rev-vdW-DF2 predicts that the reaction Ru(cymene)(chd)* → Ru(cymene)* + chd* on Ru(10-15) precovered with 5.9 O per nm² (1.69 nm² cell, chd: 1,3-cyclohexadiene, cymene: p-cymene) (remark: the barrier may be far too high, as the path may not begin at the reactant's lowest pose; the layer rearranges into a higher form than its reference, and a lower one may exist; the search may have missed a lower arrangement of the layer) has a Ru-C distance in the transition state (breaking bond) of 2.91 Å, a magnitude of the transition state's imaginary frequency (rigid slab) of 56 cm-1, a net Bader charge on the adsorbate in the transition state of -0.12 e and a zero-point correction to the forward barrier of 0.03 eV.